Calculated properties

[PBEsol] Sr-site-substituted SrTiO3 in the perovskite structure (3 Ba per 4 f.u.), lowest arrangement found, (111) film at +2% biaxial strain, space group Pm, pseudocubic axes a ≤ b ≤ c, single domain at 0 K and fixed strain (remark: the same calculation in r2SCAN+rVV10 missed its lab check; for one orientation of the dopants; the cell is polar, so this may be a frozen ferroelectric's response; omits the quantum motion that keeps real SrTiO3 non-polar): static relative permittivity εr (lowest principal value) = 28.5, intermediate principal static dielectric constant = 49.5, ε_static (largest eigenvalue) = 64.5
[ωB97X-D3(BJ)] gaseous MoCp2Cl2⁺, doublet, cation of: dichlorobis(cyclopentadienyl)molybdenum: min. Mo-C distance (centre to ligand) = 2.309 Å, longest center-to-ligand Mo–C distance = 2.363 Å, center–ligand internuclear distance R(Mo–Cl) = 2.345 Å, angle Cl-Mo-Cl = 88 °, chlorine–molybdenum–cyclopentadienyl angle = 106 °, ∠Cp–Mo–Cp = 135 °
[PBEsol on r2SCAN+rVV10 geometries] ferroelectric t-PbTiO3(001) (P4mm) between (001)-oriented vanadium plates with no voltage across them, 16 cation planes thick, ending in TiO2 below and PbO above, bcc V strained to fit the film, abrupt single-domain model, polarized toward the top interface (remark: not checked against measurements; the electrode is strained by up to 7.9%; carriers spilled into the film in r2SCAN+rVV10, so barriers and fields reflect a pinned band edge, not the interface): electric field across the film thickness (negative when opposing the polarisation) = 0.3 MV/cm
[harmonic transition-state theory on optB88-vdW//rev-vdW-DF2] scission of HCO* into CO* and H* on the (011) face of IrSi terminated by Si (axes b < a < c) (remark: the same calculation in rev-vdW-DF2 missed its lab check on barriers): log10 of the forward rate constant in s⁻¹ at 200 °C = 4.5, log10 of the forward rate constant in s⁻¹ at 300 °C = 6.1, log10 of the forward rate constant in s⁻¹ at 400 °C = 7.3, lg(k_rev/s⁻¹) at 300 °C, site-normalised, unit coverages = 3.8
[ωB97M-V//ωB97X-D3(BJ)] gas-phase reaction Ru(chd)(CO)2 + HOSiH2OSiH2OH → RuH(OSiH2OSiH2OH)(chd)(CO)2, second reactant: a molecular model of a pair of neighbouring silanols; surface modeled: silica; chd: 1,3-cyclohexadiene (remark: not checked against measurements; the new group bends back onto the metal, which a surface may not allow): molar reaction enthalpy ΔrH at T = 298 K = -51.0 kJ mol⁻¹, Gibbs free energy of reaction at 100 °C and 1 bar = 25.8 kJ mol⁻¹, Gibbs free energy of reaction at 200 °C and 1 bar = 46.7 kJ mol⁻¹, Gibbs free energy of reaction at 300 °C and 1 bar = 67.6 kJ mol⁻¹, Gibbs free energy of reaction at 400 °C and 1 bar = 88.4 kJ mol⁻¹
[HSE06] O interstitial near the amorphous Al2O3/bixbyite In2O3(001) interface, z = 1.9 Å into a-Al2O3 (z = 0 at interface 2), bonding neighbors: q = +2, 2 Al + 1 In, and q = -2, 4 Al (remark: one site in one model; the defect moves or rebonds away from this site; its depth differs with its charge; a lower state of another sort isn't counted; this method missed its lab check): effective U for charge state +1 = 0.58 eV
[PBE0-D3(BJ)] the gas-phase reaction InCl3 + H2S → InCl2(SH) + HCl (remark: not checked against measurements): ΔH(298 K) of reaction = 12.9 kJ mol⁻¹, molar reaction entropy Δ_rS_m at 298 K and 1 bar = 6 J/(mol K)
[r2SCAN] cubic InLi2Pt (space group F-43m), r2SCAN-relaxed structure: ρ₀λ product (constant mean free path approximation) = 9.46 ×10⁻¹⁶ Ω m²
[rev-vdW-DF2//r2SCAN+rVV10] H/W(110) with 7.1 H atoms nm⁻² adsorbed on the originally clean surface, reaction H(g) → H(surface), cell area 0.85 nm² (remark: r2SCAN+rVV10 missed its lab check): mean energy of reaction for building up this coverage from zero = -3.15 eV
[r2SCAN+rVV10] B-doped silica glass with B/Si = 4/15 (simulated as Si30B8O72), reaction B-O + H2O → B-OH + H-O of one molecule with one B-O bond, at a single typical bond 1.36 Å long, where the attacked boron has 3 B–O bonds and the leaving oxygen has 1 O–B and 1 O–Si bonds 125° apart (remark: not checked against measurements; the glass is a bond-switching model): insertion energy of the intact molecule from the gas phase to a site beside the bond in the empty glass = -0.44 eV
[PBEsol] Hf0.5Zr0.5O2 with vanadium on 12.5% of its cation sites and charge-compensating vacancies on 3.12% of its cation sites, in the polar orthorhombic Pca2_1 phase, no applied stress, Zr14Hf13V4O64 quasirandom supercell (one configuration), homogeneous reversal via polar-spacer layer interchange (remark: not checked against measurements): energy barrier for polarization reversal = 40.5 meV per formula unit, energy difference between the reversed and initial states at fixed dopant positions = 29.7 meV per formula unit, spontaneous polarization Ps (half the switched charge along c) = 43.2 μC/cm2
[r2SCAN-D4//ωB97X-D3(BJ)] gas-phase reaction e + BF3(NH3) → NH3⁺ + BF3 + 2e (remark: not checked against measurements): Eth (thermochemical, 0 K) = 10.80 eV
[HSE06 on r2SCAN geometries] underdense amorphous InGaZnO4 of density 5.53 g/cm³, Ga atom (bonded to 4 O at 1.81 to 1.86 Å), pristine structure from quench run 7 (remark: such values missed their lab check; a learned potential made the glass): C_Q (e²qQ/h) of ⁷¹Ga = 12.5 MHz
[HISS] chlorine substituting for oxygen in amorphous indium gallium zinc oxide (In:Ga:Zn = 2:2:1), host O site with Ga/In/Zn/In neighbours originally at 1.93/2.09/2.15/2.15 Å, EF at CB minimum, w.r.t. ½Cl2 and ½O2 (remark: a learned potential made the glass; not checked against measurements; one site in one model): defect formation energy E^f[X^q] for q = +1 = 3.07 eV
[r2SCAN+rVV10] hydroxylated m-ZrO2(-111) with 4.5 × 10¹⁴ bridging OH/cm², reaction O-H* + Hf(MeCp)2Me(OMe) → O-Hf(MeCp)2(OMe)* + CH4 (Hf(MeCp)2Me(OMe) = methoxo(methyl)bis(methylcyclopentadienyl)hafnium), supercell area of 1.33 nm² (remark: other bonds change too): partial charge of the reacting O atom at the transition state from Bader analysis = -1.28 e, partial charge of the reacting H atom at the transition state from Bader analysis = 0.48 e, partial charge of the reacting Hf atom at the transition state from Bader analysis = 2.37 e, partial charge of the reacting C atom at the transition state from Bader analysis = -0.42 e
[DD-r2SCAN] beta-N4Si3, nearest-neighbor O_N–C_Si pair, most stable geometry for each charge state (remark: not checked against measurements): defect relaxation volume for q = 0 = -5.5 Å³